| compound | symmetry | theory | remark | bulk elastic modulus [GPa] |
|---|---|---|---|---|
| Fe2BiSbO8 | Immm | SevenNet-l3i5 (machine-learned potential) | not the ground state | 162 |
| ZnIn2SnN4 | I-4 | PET-OMAD-S+D3(BJ) (machine-learned potential) | - | 143 |
| TaTiSi2C4 | P3m1 | PET-OMAD-S (machine-learned potential) | - | 193 |
| HfTi5W2Zn4 | I4/mmm | PET-OMat-S (machine-learned potential) | - | 125 |